DFT results

LaMgRu (C2/m) / r2SCAN / magnetization M 0.0 μB/atom
zirconium titanium carbide Zr2TiC2 (C2/m, monoclinic), (20-1) facet / r2SCAN / electron work function 3.4 eV
chalcopyrite CdSiAs2 (I-42d, tetragonal) / r2SCAN / theoretical density 5.04 g/cm³ / formation energy with respect to competing phases -48 meV/atom / cohesion energy 3.07 eV/atom [experiment: density = 5.117 g/cm³ (chalcopyrite, X-ray)]
Sc11Mg9Ni4 intermetallic (Cmmm, orthorhombic) / r2SCAN+rVV10 (remark: the magnetic order is undecided) / maximum local magnetic moment 0.32 μ_B / saturation magnetization 0.00 T / unsigned degree of spin polarisation at E_F 0.00 % / lowest energy among non-FM spin configurations, referenced to FM -1 meV per magnetic atom
RbNa2SbSe4 (I-42m, tetragonal) / HSEsol / computed energy gap 2.6 eV
copper magnesium indium selenide CuMg2InSe4 (Cm, monoclinic) / r2SCAN+rVV10 / shear modulus 18 GPa / tensile modulus 49 GPa
Pd5Cu3 intermetallic (Cmmm, orthorhombic) / r2SCAN+rVV10 / shear modulus 53 GPa / tensile modulus 146 GPa
CuMg3O4 (Pm-3m) / HSE06 / ΔH_f -2.2 eV/atom
Ni2TaGa intermetallic (Fm-3m, cubic), (110) facet, no spin / r2SCAN+rVV10 / electron work function 4.6 eV
silver manganese fluoride AgMnF4 (P2_1/c, monoclinic) / r2SCAN+U / atomic volume 13 Å³ per atom
Gd2Sn intermetallic (P6_3/mmc, hexagonal) / r2SCAN / magnetization M 5.3 μB/atom
ThSi2-type YSi2 / r2SCAN / theoretical density 4.18 g/cm³ / formation energy with respect to competing phases 78 meV/atom / cohesion energy 5.05 eV/atom / DOS at E_F 0.42 per eV per atom [experiment: density = 4.39 g/cm³ (tetragonal, theoretical density)]
lanthanum bismuth molybdenum oxide La15BiMo8O48 (Cm, monoclinic) / HSE06 / ΔH_f -2.8 eV/atom
NbAu intermetallic (P4/nmm, tetragonal) / r2SCAN / ΔH_f -0.1 eV/atom
Nb3GeC (Cmcm, orthorhombic) / r2SCAN / shear modulus 111 GPa / tensile modulus 285 GPa
chalcopyrite ZnSnAs2 / the study of doping limits (r2SCAN+rVV10, against HSE06's band edges) / E_CBM − E_pin for n-type doping -0.28 eV / E_F − E_V at the p-type doping limit -0.28 eV